Q: What does PBEsol on rescaled r2SCAN geometries give for a free-standing 2.35 nm thick (110) film of Nb (Im-3m) (10 atomic layers, 300 K, current along [001]) (remark: not checked against measurements)?
A: The ballistic electrical conductance per unit width with a rigid -0.2 eV shift of the Fermi level is 57.1 G₀/nm, the ballistic electrical conductance per unit width with a rigid -0.1 eV shift of the Fermi level is 54.8 G₀/nm, the ballistic electrical conductance per unit width with a rigid +0.1 eV shift of the Fermi level is 49.0 G₀/nm and the ballistic electrical conductance per unit width with a rigid +0.2 eV shift of the Fermi level is 45.3 G₀/nm.